compound	space group	case	functional	remark	result
NaLi<sub>2</sub>CrO<sub>4</sub> (sodium lithium chromium oxide)	I-42m	(100) slab, 7.5 Å film	WC	-	work function φ 4.08 eV
Pd2NiAu	R-3m	(11-20) surface, 5.5 Å film	HSE	doubtful: it includes the strain energy of another functional's geometry	surface energy σ 1.52 J m-2